First-principles data

compound, symmetry, functional, result
AgPbSb, "F-43m, cubic", r²SCAN, mean atomic volume 27.6 Å³ per atom
Au2MgSnSr, "I-4m2, tetragonal", HSE06, N(E) within ~0.2 eV of E_F 0.436 states/eV per atom; Hill shear modulus 21.13 GPa; aggregate Young's modulus Y (VRH) 56.99 GPa; elastic stiffness c11 94.75 GPa; elastic stiffness c12 33.14 GPa; elastic stiffness c13 55.55 GPa